Calculated properties

- a CuInP2S6-type monolayer of CuInP2S6, at +2% biaxial strain, relaxed from a polar start, dipole pointing up: HSE06 on r2SCAN+rVV10 geometries (remark: not checked against measurements) out-of-plane 2D polarization (positive upward) 4.480 pC/m, electrostatic potential step (vacuum above minus below) 0.505 V
- pair of neutral S and Rh atoms in vacuum, lowest-energy state found, with respect to the isolated atoms: scalar-relativistic LDA (remark: not checked against measurements) interaction energy (0.25 Å apart) 7755.6 eV, interaction energy (0.3 Å apart) 5125.6 eV, interaction energy (0.35 Å apart) 3564.5 eV, interaction energy (0.4 Å apart) 2495.9 eV, interaction energy (0.45 Å apart) 1781.0 eV, interaction energy (0.5 Å apart) 1304.9 eV
- surface dissociation step C2H5* + * → C2H4* + H* on Al/Rh-terminated RhAl(110): optB88-vdW//rev-vdW-DF2 (remark: not checked against measurements) reaction energy (each species adsorbed separately) -0.40 eV
- Co-substituted Σ5 (310)[001] STGB (Al site) of CsCl-type NiAl, segregant areal density 3.86 nm^-2: LDA + Landauer transport (remark: the same calculation in r2SCAN missed its lab check on pure metals' clean boundaries; the functionals differ widely on the added resistance; what a magnetic solute adds depends strongly on the functional; may not be converged) specific resistance added to the clean boundary's 0.128 fΩ m², specific resistance 0.678 fΩ m², mean electron reflection probability 40.6 %, Landauer conductance per area 0.5987 ×10¹⁵ S/m²
- reaction of [TiCl3(H2O)3]⁺ with Cl⁻ in water to give dissolved [TiCl4(H2O)2] and H2O: ωB97M-V/SMD//B3LYP-D4 with no outer waters (remark: this method missed its lab check; the method's mean absolute error on like measurements is 8.1 log units) log10 of the binding constant at 25 °C 10.8, standard Gibbs energy of reaction at 25 °C -61.5 kJ/mol
- gas-phase reaction AlCl3 + HF → AlFCl2 + HCl: PBE0-D3(BJ) reaction enthalpy at 298 K -16.9 kJ/mol, reaction entropy at 298 K and 1 bar 11 J/(mol K)
- a-HfO2 with an OH site density of 6.7 sites/nm², reaction MoCl5 → MoCl4* + Cl* at a full inhibitor layer of acetic acid (bound by AcOH + OH* → C2H3O2* + H2O; 6.7 per nm²), less one molecule per cell,, cell footprint 1.19 nm², gas pressure set to 10 Pa: transition-state theory on HSE06-D3(BJ)//r2SCAN+rVV10 (remark: not checked against measurements; a higher saddle may lie on the way; an unconfirmed saddle; one patch of a glass that a learned potential made; with estimated vibrations) log10 of the rate constant of the reaction from the adsorbed state in s⁻¹ (400 °C) -15.5
- reaction Ru(chd)(CO)3* → Ru(cyclo[CH2CHCHCHCHCH])(CO)3* + H* on Ru(0001) precovered with 7.5 CO per nm², 1.59 nm² cell, chd: 1,3-cyclohexadiene: r2SCAN+rVV10//rev-vdW-DF2 (remark: the same calculation in rev-vdW-DF2 missed its lab check on clean surfaces' barriers; the barrier may be too high, as the path starts above the reactants' lowest state; it binds differently on the clean surface; the clean surface's cell may differ in width) energy of the transition state less that on the clean surface, both relative to the gas 1.48 eV
- Nb7As4 (space group C2/m, #12), r²SCAN geometry, b < c < a setting: HSE06 + Boltzmann transport with a constant mean free path (remark: not checked against measurements) transverse orbital magnetoresistance Δρ/ρ (averaged over three axes, with field times mean free path at 100 T nm) 5.8 %, transverse orbital magnetoresistance Δρ/ρ (averaged over three axes, with field times mean free path at 1000 T nm) 110 %, longitudinal orbital magnetoresistance Δρ/ρ (averaged over three axes, with field times mean free path at 100 T nm) 3.5 %, longitudinal orbital magnetoresistance Δρ/ρ (averaged over three axes, with field times mean free path at 1000 T nm) 53 %
- amorphous oxide of In and Zn in the atomic ratio 1:2, O atom (neighbours Zn at 1.93 Å (which has 4 O), Zn at 1.96 Å (4 O), In at 2.05 Å (4 O); 3.01 Å from the defect) with the most spin in its sphere at an O vacancy (charge +1; the missing O was bonded to 1 In and 2 Zn; nearest metals Zn at 1.9 Å, Zn at 1.9 Å, In at 2.1 Å, Zn at 3.3 Å and Zn at 3.4 Å): HSE06 on r2SCAN geometries (remark: a learned potential made the glass; this form is never the stable one in HSE06) net s spin on the atom (in its PAW sphere) 0.007 electrons, net p spin on the atom (in its PAW sphere) 0.075 electrons
- the gas-phase dissociative ionization e⁻ + HfH(NMe2)2 → Hf(NMe2)2 + H⁺ + 2 e⁻: r2SCAN-D4//ωB97X-D3(BJ) (remark: not checked against measurements) thermochemical threshold energy at 0 K 16.93 eV
- Mo (molybdenum) (space group Im-3m, #229), free-standing (110) nanofilm (thickness 0.67 nm), 3 atomic planes, ordered array of 7.1 Cl adatoms per nm² on the upper surface, at 300 K, current flow in the [001] direction: PBEsol on rescaled r2SCAN geometries (remark: not checked against measurements; the adsorbed atoms are so close that they probably repel and overlap) ballistic conductance per width 9.39 G₀/nm, ballistic conductance per cross-sectional area 1.10 ×10¹⁵ S/m², ratio to the bulk's ballistic conductance per area 0.835, ratio to the bulk's conductivity (at the same constant relaxation time) 0.512, ratio to the clean film's ballistic conductance (along the same crystal direction) 0.707
- dissociative electron attachment to gas-phase Sn(OAc) giving Sn⁻ + OAc: CCSD(T)//ωB97X-D3(BJ) (remark: not checked against measurements) thermochemical threshold energy at 0 K 2.86 eV
- 4H-SiC (space group P63mc), Zn on C's site, 4H polytype, hexagonal (h) C site, charge +1, 3 unpaired electrons, no free-carrier scattering, 1e20 defects/cm³, averaged over directions: HSE06 (partly with r2SCAN force constants) + T-matrix and Boltzmann transport (remark: the same calculation in r2SCAN missed its lab check on dopants that give free carriers; the defect's scattering is probably a little low; leaves out scattering by the defect's spin or reorientation; from a small supercell, whose images affect the defect strongly) lattice thermal conductivity at 300 K (free paths limited by boundaries to 20 nm) 24.7 W/(m K), lattice thermal conductivity at 300 K (free paths limited by boundaries to 100 nm) 51.5 W/(m K), lattice thermal conductivity at 300 K (free paths limited by boundaries to 1000 nm) 85.8 W/(m K)
- Cu2O(100) with 5.6 bridging OH per nm² (a model of copper's native oxide), carrying the product of Mo(CO)6 → Mo(CO)5* + CO, H2 adsorbed, cell footprint 1.43 nm², gas pressure set to 10 Pa: transition-state theory on rev-vdW-DF2//r2SCAN+rVV10 (remark: not checked against measurements) log10 of the equilibrium fractional coverage by the intact molecule, ignoring reactions (250 °C) -7.0
- (0001)-oriented wurtzite Al0.67Sc0.33N between shorted (111)-oriented palladium electrodes, single-domain ordered-alloy slab with 8 cation planes, minority cations forming zigzag chains, fcc palladium strained to fit the slab, atomically abrupt interfaces: LDA on r2SCAN+rVV10 geometries (remark: not checked against measurements) out-of-plane electric field in the film (negative if it opposes the polarization) -1.4 MV/cm
- decomposition of adsorbed CHCHCH to adsorbed C2H2 and adsorbed CH on Al/Co-terminated CoAl(110): harmonic transition-state theory on optB88-vdW//rev-vdW-DF2 (remark: the same calculation in rev-vdW-DF2 missed its lab check on barriers) log10 of the forward rate constant in s⁻¹ (200 °C) 8.3, log10 of the forward rate constant in s⁻¹ (300 °C) 9.2, log10 of the forward rate constant in s⁻¹ (400 °C) 9.8, log10 of the backward rate constant in s⁻¹ (300 °C, per site at unit coverages) 2.2
- diamond cubic elemental silicon (space group Fd-3m, #227), interstitial Ni atom, most stable configuration on the diffusion path: DFT-PBEsol (remark: a rival form or path lies close; the same calculation in r2SCAN missed its lab check) relaxation volume (charge 0) 3.3 Å³
- F on O's site in amorphous In-Ga oxide (In:Ga = 1:1), mean over 5 sites with 1 In + 1 Ga around the defect's anion, Fermi level at the conduction band minimum, against ½F2 and ½O2: DFT-HSE06 (remark: a learned potential made the glass; not checked against measurements; some sites trap no further electrons) formation energy (charge +1) -0.90 eV
- surface dissociation step SiH2* + * → SiH* + H* on Co/Si-terminated CoSi(100): optB88-vdW//rev-vdW-DF2 (remark: the same calculation in rev-vdW-DF2 missed its lab check; the top lies below the separated reactants or products) activation barrier from the adsorbed reactant 0.19 eV
- an isolated pair of neutral Na and Cl atoms, lowest electronic state found, spin-unrestricted: scalar-relativistic r2SCAN net number of unpaired spins (1.4 Å apart) 0.00, net number of unpaired spins (1.5 Å apart) 0.00, net number of unpaired spins (1.6 Å apart) 0.00, net number of unpaired spins (1.8 Å apart) 0.00, net number of unpaired spins (2 Å apart) 0.00
- gas-phase abstraction pathway from Ga(CH3)3 + OH to Ga(CH2)(CH3)2 + H2O: PW6B95-D3(BJ)//ωB97X-D3(BJ) reaction enthalpy at 298 K -72.7 kJ/mol
- near-interfacial V_O defect with one N atom added, a-SiO2 on a-InGaZnO4, at a depth of 3.3 Å in amorphous InGaZnO4 from interface 1: DFT-r2SCAN (remark: one site in one model; a metastable level in HSE06; the glass itself may hold the carrier; includes a wider rearrangement of the stack; its depth differs with its charge; the same calculation in HSE06 missed its lab check) transition level above valence band of amorphous InGaZnO4 (+2/+1) 0.35 eV, transition level above valence band of amorphous InGaZnO4 (+1/0) 1.41 eV
- pair of neutral S and Zr atoms in vacuum, lowest-energy state found, with respect to the isolated atoms: scalar-relativistic MP2 (remark: not checked against measurements; less sure, as one determinant describes the pair poorly) interaction energy (1.1 Å apart) 74.64 eV, interaction energy (1.2 Å apart) 47.47 eV